SrPdAuAg in I-4m2 by HSE (remark: doubtful: it includes the strain energy of another functional's geometry) -> energy of formation -0.38 eV per atom
CdCl$_{6}$Cs$_{2}$Sn in Fm-3m by HSE -> theoretical band gap 2.67 eV